Calculated properties

* MnCo (Pmma), +0.5% isotropic strain within the (001) plane: r2SCAN meta-GGA average volume per atom 10.1 Å³/atom